Simulation summary

## Ba<sub>3</sub>P<sub>2</sub> (barium phosphide) in I-42d
r2SCAN+rVV10 results
volume: 35.0 Å³/atom

## X2-Sc2SiO5 in C2/c
PBE0 results
volume: 11.7 Å³/atom